Computed values

| formula | method | remark | density of electronic states g(E) within roughly 0.2 eV on either side of the Fermi level [states/eV per atom] | average band velocity magnitude at E$_{F}$ [10⁵ m/s] |
|---|---|---|---|---|
| B2 ScPt | DFT-PBEsol | doubtful | 0.562 | 7.914 |